When the (102) surface of BiCu3S4 [I-42m] (S termination above BiCu3S2) is calculated with r2SCAN meta-GGA, the average surface stress (f_xx + f_yy)/2 (positive in tension) is 0.3 N/m.
When the (001) surface of C2H3CuN4S [P2_1/c] (half a layer of N termination above H) is calculated with r2SCAN+rVV10, the average surface stress (f_xx + f_yy)/2 (positive in tension) is 0.1 N/m.
When the (001) surface of Ag3Sb [Pmmn] (AgSb termination above 2 Ag) is calculated with r2SCAN meta-GGA, the average surface stress (f_xx + f_yy)/2 (positive in tension) is 2.0 N/m.
We ran r2SCAN meta-GGA on the (010) surface of BaCd2Pt [Cmcm] (Ba termination above 2 Cd) and found that its average surface stress (f_xx + f_yy)/2 (positive in tension) is 0.6 N/m.
We ran r2SCAN meta-GGA on the (112) surface of AlAu4La2Zn3 [P-4m2] (AuZn termination above La2Au2ZnAl) and found that its average surface stress (f_xx + f_yy)/2 (positive in tension) is 0.9 N/m.
When the (110) surface of TaW [Cmmm] (half a layer of W termination above Ta) is calculated with r2SCAN meta-GGA, the average surface stress (f_xx + f_yy)/2 (positive in tension) is 3.5 N/m.
We ran r2SCAN+rVV10 on the (011) surface of anorpiment (As2S3) (S termination above S, As, As and S) and found that its average surface stress (f_xx + f_yy)/2 (positive in tension) is -0.4 N/m.
When the (102) surface of Magnéli phase O11V6 (half a layer of O termination above half a layer of O and 2 O) is calculated with r2SCAN meta-GGA, the average surface stress (f_xx + f_yy)/2 (positive in tension) is -0.4 N/m.
When the (010) surface of Ga2PdY [Cmcm] (Y termination above 2 Ga) is calculated with r2SCAN meta-GGA, the average surface stress (f_xx + f_yy)/2 (positive in tension) is 0.9 N/m.
When the (010) surface of marcasite CrSb2 (half a layer of Cr termination above Sb) is calculated with r2SCAN meta-GGA, the average surface stress (f_xx + f_yy)/2 (positive in tension) is -0.1 N/m.
When the (010) surface of Fe2O5Rb4 [C2/c] (Rb termination above Rb and 2 O) is calculated with r2SCAN+U, the average surface stress (f_xx + f_yy)/2 (positive in tension) is 0.6 N/m.
When the (101) surface of Ge2Ni2Y [I4/mmm] (half a layer of Y termination above Ni) is calculated with r2SCAN meta-GGA, the average surface stress (f_xx + f_yy)/2 (positive in tension) is 0.9 N/m.
When the (010) surface of Ag3O4 [P2_1/c] (O termination above Ag and O) is calculated with r2SCAN meta-GGA, the average surface stress (f_xx + f_yy)/2 (positive in tension) is 1.2 N/m.
When the (110) surface of rock-salt TaC [Fm-3m] (ending in TaC over TaC) is calculated with r2SCAN meta-GGA, the average surface stress (f_xx + f_yy)/2 (positive in tension) is 2.3 N/m.
When the (001) surface of BaAs3 [C2/m] (ending in Ba over As) is calculated with r2SCAN+rVV10, the average surface stress (f_xx + f_yy)/2 (positive in tension) is 0.0 N/m.
When the (11-20) surface of Ba3O9W2 [R-3c] (Ba3O2 termination above O) is calculated with r2SCAN meta-GGA, the average surface stress (f_xx + f_yy)/2 (positive in tension) is 0.7 N/m.